Computed values

At the r²SCAN ΔSCF on r²SCAN+rVV10 geometries level, an N atom (in C4H12N2Sn; bonded to 2 C and Sn; one of 2 alike) of the adsorbed product of the step O-H* + O-Sn(NMe2)3* → (O)2Sn(NMe2)2* + HNMe2 (earlier: Sn(NMe2)4 binds at O-H and loses NMe2 as HNMe2) on amorphous InGaZnO4 surface with OH at an areal density of 6.9 nm⁻² (0.86 nm⁻² coverage) (remark: not checked against measurements; one small patch, and a learned potential made the glass; the surface is metastable, as it has a lower form; the product may have lower forms) shows a N 1s XPS peak shift in binding energy, referenced to the N site bonded to 2 C and Sn in the gas-phase TDMASn precursor of -1.00 eV, a ΔBE_initial(N 1s) vs. N bonded to 2 C and Sn in Sn(NMe2)4(g) of -0.26 eV and a screening contribution to the N 1s binding-energy shift relative to N bonded to 2 C and Sn in tetrakis(dimethylamido)tin vapour of -0.74 eV.
According to HSE06 ΔSCF on r²SCAN+rVV10 geometries, an N atom (in C10H24N3W; bonded to C and W) of reacted W(NtBu)2(NMe2)2 (split into C10H24N3W (on Al and N) and C2H6N (on Al)) on bare, unpassivated (10-10) AlN (0.59 nm⁻² coverage) (remark: not checked against measurements; other products may be lower) has a core-level N 1s binding-energy shift (relative to N bonded to C and W in gaseous W(NtBu)2(NMe2)2) of 0.97 eV.